Calculated properties

PdNa₄P₂S₈ (P1̄) by r2SCAN shifted to the HSE06 gap -> direct absorption onset at α = 1 μm⁻¹ 2.98 eV, calculated excess of the optical onset over the energy gap 0.24 eV, direct absorption onset at α = 10 μm⁻¹ 3.75 eV, direct contribution to the absorption coefficient at 589 nm 0.00 per μm, photovoltaic efficiency limit of a 0.5 μm film from direct optical transitions 4.6 %
ZnPtC₄N₄ (P4₂/mcm) by r2SCAN shifted to the HSE06 gap -> direct absorption onset at α = 1 μm⁻¹ 5.58 eV, calculated excess of the optical onset over the energy gap 0.06 eV, direct absorption onset at α = 10 μm⁻¹ 5.60 eV, direct contribution to the absorption coefficient at 589 nm 0.00 per μm, photovoltaic efficiency limit of a 0.5 μm film from direct optical transitions 0.0 %
IrNi₈Y₃ (R3̄m) by r2SCAN meta-GGA -> volume per atom 14.5 Å3/atom
AuPS₂ (Cm) by r2SCAN+rVV10 -> bulk modulus B_0 36 GPa